Calculated properties

Q: What does HSE06 give for SnGe (C2/m) (at 6 GPa)?
A: The calculated band gap is 0.5 eV.

Task: estimate the LDA result for In4GaAl3P8 (P-4m2).
Answer: calculated band gap 1.2 eV

Task: estimate the GGA-PBEsol result for cubic Co8N (Fm-3m).
Answer: calculated band gap 0.0 eV

Task: estimate the v2-sregTM result for tetragonal In2PBi (I-42d).
Answer: calculated band gap 0.0 eV

Task: estimate the optB88-vdW result for monoclinic Ga2BiSbS4 (P2).
Answer: calculated band gap 0.0 eV

Q: What does GGA-PBEsol give for rhombohedral Mg3AlGaS6 (R3m) (remark: doubtful: two programs disagree under PBEsol)?
A: The calculated band gap is 0.9 eV.

Task: estimate the HSE06 result for triclinic BeInAlSeS3 (P1).
Answer: calculated band gap 3.1 eV

Q: What does r²SCAN give for cubic Au3Zn (Pm-3m)?
A: The calculated band gap is 0.0 eV.

Task: estimate the HSE06 result for monoclinic Cr2MoRh6Pt3 (C2/m).
Answer: calculated band gap 0.0 eV

Q: What does HSE06 give for monoclinic Sc3GaSe4Te2 (C2)?
A: The calculated band gap is 0.6 eV.

Q: What does PBEsol+SOC give for NbS (P-6m2)?
A: The calculated band gap is 0.0 eV.

Task: estimate the HSE06 result for orthorhombic CsSnH (Ama2) (applied [010]–[100] shear of +0.75%).
Answer: calculated band gap 1.1 eV